Relaxed structures from a DFT study of Nb on Si's site at the 90° Shockley partial in Si (Fd-3m)

They can include metastable forms and reference structures, such as a clean host or a free molecule. Learned potentials proposed many of the starting structures, and made any amorphous part.

The defect in the dipole's cell (NbSi575, net moment 1 μB), relaxed in r2SCAN:
576
Lattice="18.8602 -18.9094 0.0129 21.0645 18.9094 -0.0214 0 0 15.3992" pbc="T T T"
Si 19.645 -16.149 0.019
Si 21.831 -15.345 0.019
Si 15.065 -13.011 0.011
Si 21.739 -12.988 0.014
Si 17.286 -12.208 0.014
Si 23.923 -12.156 0.012
Si 10.543 -9.885 0.011
Si 17.259 -9.843 0.011
Si 23.901 -9.814 0.009
Si 19.486 -9.054 0.011
Si 19.519 -6.694 0.011
Si 26.133 -6.689 0.001
Si 8.261 -5.887 0.008
Si 15.067 -5.903 0.004
Si 21.748 -5.9 0.008
Si 28.345 -5.92 0.024
Si 34.852 -3.681 0.015
Si 28.397 -3.573 0.034
Si 15.167 -3.536 0.004
Si 21.852 -3.542 0.009
Si 3.686 -2.755 0.019
Si 17.44 -2.76 0.005
Si 24.086 -2.747 0.003
Si 17.734 -0.409 0.013
Si 1.09 0.397 0.032
Si 19.972 0.396 -0.006
Si 20.245 2.746 0.005
Si 26.925 2.715 -0.008
Si 34.045 2.678 0.011
Si 7.339 2.793 0.001
Si 13.738 2.895 0.017
Si 22.49 3.546 0.004
Si 36.243 3.534 0.015
Si 15.946 3.605 0.006
Si 16.01 5.94 0.01
Si 22.607 5.904 0.002
Si 29.335 5.852 0.024
Si 31.599 6.617 -0.01
Si 18.222 6.705 0.003
Si 24.849 6.684 0.003
Si 18.249 9.05 0.006
Si 24.887 9.049 0.001
Si 11.642 9.068 -0.009
Si 13.847 9.83 0.024
Si 20.456 9.846 -0.002
Si 27.123 9.831 0.01
Si 20.427 12.201 -0.002
Si 27.102 12.206 -0.001
Si 16.04 12.905 0.002
Si 22.634 12.995 -0.005
Si 22.544 15.353 -0.006
Si 18.132 16.122 -0.002
Si 3.354 -0.396 0.081
Si 7.632 0.43 0.071
Si 29.195 3.468 0.139
Si 13.831 12.165 0.058
Si 30.618 -2.864 0.173
Si 13.346 0.612 0.263
Si 31.201 -0.643 0.724
Si 11.133 0.617 1.255
Si 33.397 -0.639 1.696
Si 11.721 -3.428 1.804
Si 10.573 2.869 1.759
Si 16.341 -16.15 1.95
Si 18.537 -15.345 1.949
Si 18.422 -12.989 1.937
Si 25.024 -12.955 1.923
Si 13.893 -12.265 1.934
Si 20.629 -12.196 1.936
Si 13.89 -9.871 1.927
Si 20.598 -9.84 1.933
Si 27.187 -9.814 1.908
Si 16.13 -9.068 1.938
Si 29.404 -9.09 1.927
Si 9.429 -9.049 1.938
Si 22.806 -9.039 1.935
Si 29.403 -6.77 1.935
Si 16.166 -6.691 1.94
Si 22.837 -6.688 1.933
Si 9.436 -6.643 1.927
Si 18.413 -5.91 1.937
Si 25.053 -5.903 1.927
Si 11.687 -5.829 1.867
Si 25.145 -3.551 1.928
Si 4.838 -3.532 1.948
Si 18.517 -3.546 1.941
Si 33.774 -2.93 1.943
Si 20.768 -2.753 1.931
Si 14.057 -2.704 1.908
Si 21.037 -0.402 1.916
Si 27.616 -0.422 1.882
Si 23.303 0.394 1.87
Si 37.731 0.4 1.927
Si 23.576 2.745 1.931
Si 4.078 2.763 1.934
Si 16.956 2.755 1.937
Si 32.736 3.369 1.915
Si 19.181 3.544 1.933
Si 25.85 3.506 1.937
Si 6.228 3.611 1.905
Si 12.706 3.732 1.921
Si 32.717 5.786 1.913
Si 19.29 5.898 1.929
Si 25.97 5.879 1.922
Si 12.729 6.04 1.931
Si 14.944 6.741 1.934
Si 21.513 6.698 1.927
Si 8.341 6.772 1.863
Si 28.257 9.042 1.939
Si 14.951 9.069 1.946
Si 21.553 9.057 1.927
Si 17.157 9.833 1.935
Si 23.777 9.849 1.924
Si 17.131 12.17 1.941
Si 23.757 12.213 1.923
Si 19.317 12.982 1.926
Si 25.98 13.012 1.924
Si 19.229 15.331 1.924
Si 21.41 16.142 1.92
Si 21.098 18.5 1.932
Si 31.6 -6.018 2.027
Si 27.363 -2.778 1.96
Si 7.062 -2.706 1.956
Si 14.526 -0.375 2.009
Si 4.485 0.417 2.001
Si 16.743 0.4 1.961
Si 30.374 2.649 2.03
Si 28.231 6.649 1.962
Si 31.591 -3.696 2.108
Si 6.797 -0.338 2.106
Si 29.815 0.345 2.315
Si 11.232 -0.342 3.462
Si 34.279 0.334 3.697
Si 9.466 3.687 3.695
Si 26.09 -9.064 3.84
Si 12.775 -9.037 3.844
Si 12.792 -6.637 3.823
Si 24.078 -2.755 3.849
Si 10.661 -2.651 3.752
Si 24.295 -0.401 3.823
Si 36.586 -0.422 3.795
Si 26.514 0.376 3.774
Si 33.986 2.7 3.822
Si 13.676 2.784 3.827
Si 36.212 3.527 3.835
Si 22.616 5.907 3.848
Si 9.447 6.012 3.765
Si 31.606 6.627 3.847
Si 24.862 6.693 3.844
Si 24.904 9.067 3.845
Si 27.145 12.26 3.846
Si 22.623 12.987 3.846
Si 22.528 15.343 3.844
Si 18.121 16.14 3.844
Si 19.656 -16.145 3.873
Si 21.839 -15.339 3.873
Si 15.063 -13.016 3.856
Si 21.734 -12.989 3.862
Si 17.287 -12.216 3.861
Si 23.926 -12.19 3.858
Si 10.546 -9.877 3.858
Si 17.262 -9.851 3.858
Si 23.891 -9.847 3.856
Si 19.487 -9.061 3.858
Si 19.522 -6.701 3.857
Si 26.096 -6.736 3.852
Si 28.311 -6.033 3.857
Si 15.054 -5.874 3.863
Si 21.747 -5.903 3.856
Si 8.325 -5.806 3.861
Si 28.337 -3.726 3.867
Si 34.835 -3.629 3.896
Si 15.127 -3.496 3.869
Si 21.851 -3.549 3.852
Si 8.314 -3.39 3.853
Si 3.662 -2.762 3.865
Si 17.42 -2.746 3.867
Si 3.344 -0.403 3.872
Si 17.717 -0.396 3.923
Si 1.115 0.407 3.851
Si 13.428 0.425 3.901
Si 19.987 0.393 3.874
Si 20.249 2.745 3.859
Si 26.973 2.706 3.868
Si 7.294 2.895 3.857
Si 22.491 3.544 3.853
Si 15.89 3.555 3.856
Si 29.35 5.826 3.906
Si 15.984 5.908 3.86
Si 18.202 6.682 3.853
Si 11.639 6.777 3.853
Si 18.238 9.029 3.855
Si 11.637 9.097 3.861
Si 13.856 9.815 3.882
Si 20.443 9.837 3.852
Si 27.143 9.871 3.854
Si 13.846 12.136 3.918
Si 20.418 12.192 3.851
Si 16.029 12.941 3.87
Si 30.472 -2.866 4.033
Si 29.319 3.427 3.974
Si 7.706 0.605 4.123
Si 29.913 -0.612 4.528
Si 9.909 0.609 5.124
Si 27.696 -0.606 5.523
Si 10.442 2.855 5.628
Si 11.711 -3.438 5.738
Si 33.423 -0.434 5.721
Si 37.71 0.394 5.711
Si 8.355 6.754 5.715
Si 21.114 18.51 5.746
Si 16.301 -16.157 5.788
Si 18.51 -15.357 5.793
Si 18.413 -12.998 5.79
Si 25.022 -12.94 5.797
Si 13.939 -12.211 5.782
Si 20.622 -12.206 5.789
Si 20.588 -9.851 5.787
Si 13.914 -9.835 5.769
Si 27.194 -9.822 5.762
Si 9.429 -9.052 5.786
Si 16.15 -9.051 5.781
Si 22.796 -9.057 5.781
Si 29.399 -9.059 5.797
Si 16.181 -6.683 5.778
Si 22.819 -6.71 5.783
Si 29.399 -6.736 5.806
Si 9.435 -6.65 5.783
Si 31.605 -5.998 5.848
Si 18.426 -5.907 5.781
Si 25.03 -5.938 5.777
Si 11.682 -5.836 5.762
Si 25.094 -3.602 5.779
Si 4.824 -3.545 5.779
Si 18.533 -3.548 5.78
Si 27.304 -2.888 5.771
Si 20.784 -2.752 5.78
Si 33.712 -2.798 5.789
Si 7.034 -2.708 5.77
Si 14.017 -2.698 5.818
Si 21.062 -0.403 5.79
Si 4.327 0.411 5.822
Si 16.581 0.405 5.846
Si 23.301 0.405 5.77
Si 16.935 2.748 5.784
Si 4.085 2.775 5.784
Si 23.585 2.755 5.775
Si 19.165 3.536 5.775
Si 25.86 3.532 5.77
Si 32.86 3.505 5.782
Si 6.239 3.634 5.802
Si 12.653 3.587 5.755
Si 12.698 5.934 5.764
Si 19.286 5.892 5.775
Si 25.964 5.899 5.773
Si 32.782 5.878 5.771
Si 14.91 6.698 5.787
Si 21.511 6.691 5.771
Si 28.22 6.672 5.797
Si 14.934 9.038 5.805
Si 21.551 9.05 5.772
Si 28.253 9.056 5.78
Si 17.145 9.808 5.779
Si 23.775 9.841 5.769
Si 17.128 12.148 5.778
Si 23.752 12.204 5.767
Si 19.31 12.985 5.774
Si 25.972 13.003 5.767
Si 19.225 15.341 5.771
Si 21.411 16.147 5.769
Si 31.585 -3.676 5.907
Si 6.533 -0.373 5.883
Si 14.26 -0.336 5.947
Si 30.633 2.684 5.868
Si 31.237 0.377 6.172
Si 9.816 -0.373 7.309
Si 26.775 0.343 7.538
Si 10.412 -2.682 7.596
Si 24.452 -0.406 7.639
Si 34.525 0.371 7.606
Si 9.464 3.681 7.588
Si 9.439 6.005 7.643
Si 19.646 -16.148 7.718
Si 21.833 -15.345 7.719
Si 15.07 -13 7.715
Si 21.738 -12.987 7.714
Si 17.291 -12.204 7.717
Si 23.923 -12.156 7.713
Si 10.548 -9.87 7.714
Si 17.262 -9.839 7.713
Si 23.9 -9.814 7.709
Si 12.784 -9.058 7.697
Si 19.488 -9.052 7.712
Si 26.107 -9.03 7.687
Si 12.814 -6.672 7.674
Si 19.521 -6.691 7.712
Si 26.131 -6.69 7.703
Si 8.262 -5.886 7.708
Si 15.07 -5.9 7.705
Si 21.75 -5.899 7.709
Si 28.343 -5.921 7.726
Si 28.391 -3.575 7.734
Si 34.817 -3.641 7.686
Si 8.19 -3.511 7.698
Si 15.168 -3.533 7.704
Si 21.856 -3.541 7.71
Si 3.687 -2.753 7.719
Si 17.441 -2.759 7.704
Si 24.092 -2.748 7.702
Si 17.734 -0.409 7.712
Si 36.734 -0.414 7.665
Si 1.095 0.4 7.729
Si 19.973 0.394 7.693
Si 20.237 2.745 7.698
Si 27.01 2.705 7.655
Si 34.013 2.705 7.716
Si 7.341 2.794 7.702
Si 13.735 2.895 7.718
Si 29.323 3.445 7.7
Si 22.478 3.547 7.689
Si 36.226 3.544 7.705
Si 15.942 3.605 7.708
Si 29.353 5.84 7.706
Si 16.009 5.94 7.71
Si 22.605 5.905 7.697
Si 31.607 6.638 7.695
Si 11.643 6.748 7.685
Si 18.221 6.703 7.701
Si 24.847 6.688 7.694
Si 18.25 9.046 7.703
Si 11.641 9.072 7.695
Si 24.886 9.053 7.696
Si 13.846 9.835 7.731
Si 20.455 9.847 7.697
Si 27.12 9.843 7.701
Si 20.428 12.202 7.696
Si 27.102 12.215 7.694
Si 16.026 12.935 7.69
Si 22.635 12.997 7.694
Si 22.546 15.355 7.692
Si 18.112 16.131 7.692
Si 3.358 -0.395 7.781
Si 7.634 0.43 7.771
Si 13.826 12.171 7.768
Si 30.605 -2.845 7.867
Si 13.345 0.611 7.964
Si 31.144 -0.601 8.364
Si 11.133 0.617 8.956
Si 33.354 -0.618 9.361
Si 11.721 -3.428 9.506
Si 10.574 2.869 9.46
Si 16.332 -16.15 9.64
Si 18.53 -15.345 9.643
Si 18.421 -12.989 9.64
Si 25.025 -12.953 9.624
Si 13.892 -12.264 9.639
Si 20.629 -12.195 9.638
Si 13.89 -9.87 9.63
Si 20.599 -9.839 9.634
Si 27.189 -9.808 9.61
Si 16.13 -9.067 9.64
Si 29.405 -9.08 9.632
Si 9.429 -9.049 9.642
Si 22.807 -9.037 9.636
Si 29.404 -6.756 9.641
Si 16.166 -6.691 9.641
Si 22.839 -6.687 9.634
Si 9.437 -6.643 9.629
Si 18.413 -5.91 9.638
Si 25.055 -5.899 9.628
Si 11.688 -5.829 9.569
Si 4.838 -3.532 9.648
Si 18.518 -3.546 9.64
Si 25.148 -3.548 9.631
Si 33.76 -2.907 9.63
Si 20.77 -2.753 9.631
Si 14.057 -2.704 9.608
Si 21.042 -0.402 9.612
Si 27.613 -0.414 9.587
Si 23.312 0.392 9.561
Si 37.728 0.401 9.609
Si 23.577 2.745 9.597
Si 4.079 2.764 9.634
Si 16.957 2.754 9.636
Si 32.726 3.377 9.634
Si 19.182 3.543 9.63
Si 25.849 3.508 9.574
Si 6.229 3.614 9.606
Si 12.706 3.731 9.623
Si 32.715 5.791 9.62
Si 19.291 5.897 9.627
Si 25.969 5.881 9.606
Si 12.73 6.039 9.632
Si 14.945 6.74 9.635
Si 21.514 6.697 9.624
Si 28.226 6.661 9.63
Si 8.342 6.777 9.564
Si 28.255 9.049 9.62
Si 14.952 9.067 9.647
Si 21.554 9.056 9.624
Si 17.157 9.833 9.625
Si 23.777 9.849 9.621
Si 17.13 12.171 9.618
Si 23.758 12.213 9.621
Si 19.317 12.983 9.621
Si 25.981 13.012 9.623
Si 19.225 15.334 9.611
Si 21.408 16.143 9.614
Si 21.096 18.501 9.624
Si 31.594 -5.988 9.734
Si 27.365 -2.768 9.66
Si 7.062 -2.706 9.656
Si 14.527 -0.375 9.709
Si 4.486 0.418 9.701
Si 16.743 0.399 9.66
Si 30.361 2.671 9.676
Si 31.575 -3.655 9.815
Si 6.798 -0.338 9.806
Si 29.807 0.373 10.007
Si 11.232 -0.343 11.162
Si 34.286 0.318 11.365
Si 9.466 3.687 11.395
Si 12.769 -9.045 11.547
Si 26.1 -9.046 11.541
Si 12.79 -6.642 11.525
Si 24.077 -2.753 11.549
Si 10.66 -2.651 11.453
Si 24.294 -0.4 11.523
Si 36.594 -0.427 11.478
Si 1.112 0.407 11.546
Si 26.507 0.389 11.472
Si 26.903 2.728 11.521
Si 33.99 2.677 11.532
Si 13.679 2.782 11.528
Si 22.503 3.542 11.537
Si 29.199 3.473 11.534
Si 36.212 3.515 11.532
Si 22.618 5.905 11.543
Si 9.448 6.012 11.465
Si 24.863 6.689 11.535
Si 18.239 9.031 11.549
Si 24.905 9.064 11.54
Si 20.445 9.835 11.549
Si 27.145 9.863 11.548
Si 20.419 12.19 11.546
Si 27.146 12.254 11.544
Si 22.624 12.985 11.544
Si 22.527 15.341 11.54
Si 18.129 16.136 11.536
Si 19.653 -16.144 11.569
Si 21.838 -15.337 11.57
Si 15.055 -13.028 11.56
Si 21.738 -12.985 11.562
Si 17.279 -12.222 11.563
Si 23.93 -12.182 11.558
Si 10.542 -9.892 11.563
Si 17.258 -9.856 11.559
Si 23.899 -9.836 11.556
Si 19.484 -9.063 11.559
Si 19.521 -6.703 11.558
Si 26.112 -6.712 11.554
Si 28.33 -5.99 11.563
Si 15.051 -5.877 11.564
Si 21.746 -5.903 11.557
Si 8.324 -5.807 11.562
Si 28.363 -3.666 11.578
Si 34.853 -3.656 11.557
Si 15.126 -3.498 11.57
Si 21.85 -3.549 11.553
Si 8.313 -3.391 11.553
Si 3.661 -2.764 11.563
Si 17.419 -2.747 11.566
Si 3.342 -0.404 11.57
Si 17.718 -0.396 11.621
Si 13.428 0.424 11.601
Si 19.989 0.394 11.57
Si 20.258 2.746 11.552
Si 7.294 2.895 11.557
Si 15.894 3.553 11.556
Si 29.32 5.85 11.573
Si 15.988 5.906 11.559
Si 31.592 6.607 11.555
Si 18.204 6.683 11.551
Si 11.639 6.777 11.553
Si 11.637 9.098 11.56
Si 13.855 9.819 11.579
Si 13.846 12.142 11.611
Si 16.037 12.922 11.552
Si 30.494 -2.767 11.758
Si 7.706 0.605 11.823
Si 29.93 -0.447 12.284
Si 9.908 0.609 12.824
Si 27.701 -0.552 13.245
Si 10.443 2.854 13.327
Si 11.71 -3.44 13.438
Si 33.59 -0.578 13.401
Si 37.71 0.389 13.407
Si 8.356 6.756 13.414
Si 21.114 18.508 13.443
Si 16.305 -16.162 13.487
Si 18.511 -15.359 13.491
Si 18.413 -12.999 13.489
Si 25.023 -12.939 13.496
Si 13.903 -12.251 13.483
Si 20.622 -12.205 13.488
Si 13.899 -9.863 13.469
Si 20.59 -9.849 13.486
Si 27.196 -9.819 13.46
Si 9.425 -9.058 13.486
Si 16.137 -9.066 13.481
Si 22.799 -9.051 13.48
Si 29.401 -9.055 13.494
Si 9.433 -6.655 13.483
Si 16.174 -6.695 13.477
Si 22.825 -6.704 13.482
Si 29.404 -6.73 13.504
Si 31.607 -5.986 13.54
Si 18.42 -5.913 13.481
Si 25.037 -5.924 13.478
Si 11.68 -5.839 13.462
Si 18.529 -3.552 13.479
Si 25.104 -3.585 13.481
Si 4.822 -3.55 13.479
Si 33.78 -2.904 13.491
Si 20.78 -2.754 13.479
Si 27.314 -2.85 13.48
Si 7.031 -2.709 13.47
Si 14.017 -2.699 13.518
Si 21.059 -0.403 13.489
Si 4.323 0.41 13.521
Si 16.584 0.405 13.545
Si 23.295 0.406 13.469
Si 16.945 2.748 13.483
Si 4.082 2.775 13.482
Si 23.576 2.757 13.474
Si 32.817 3.367 13.498
Si 19.178 3.536 13.474
Si 25.84 3.54 13.464
Si 6.237 3.635 13.5
Si 12.654 3.586 13.454
Si 32.744 5.788 13.473
Si 12.699 5.932 13.462
Si 19.289 5.894 13.475
Si 25.956 5.902 13.473
Si 14.912 6.697 13.484
Si 21.516 6.688 13.47
Si 28.213 6.666 13.494
Si 14.936 9.036 13.5
Si 21.553 9.048 13.472
Si 28.25 9.049 13.481
Si 17.148 9.805 13.476
Si 23.778 9.836 13.469
Si 17.133 12.143 13.473
Si 23.752 12.2 13.467
Si 19.314 12.98 13.471
Si 25.973 12.996 13.467
Si 19.23 15.335 13.466
Si 21.414 16.145 13.466
Si 31.602 -3.657 13.602
Si 6.53 -0.374 13.582
Si 14.262 -0.337 13.646
Nb 30.407 2.457 13.556
Si 31.518 0.259 13.946
Si 9.815 -0.374 15.008
Si 10.41 -2.683 15.295
Si 24.436 -0.404 15.345
Si 34.557 0.342 15.324
Si 26.748 0.354 15.257
Si 9.462 3.68 15.286
Si 9.439 6.003 15.341
Si 12.778 -9.066 15.394
Si 26.108 -9.03 15.386
Si 12.812 -6.678 15.372
Si 8.188 -3.512 15.397
Si 36.763 -0.424 15.375
Si 11.643 6.745 15.382
